Calculated properties

Compound & System & Method & Remark & Surface segregation energy from a substitutional site in bulk Rh, solute at its most stable site on either fracture surface (negative if bound) [eV] \\
\hline
Ni solute atom at the Σ3 (111) symmetric tilt grain boundary about [1-10] in fcc Rh & one solute atom per 0.75 nm² & r2SCAN & not checked against measurements; the host has moments that may be an artifact & -0.23 \\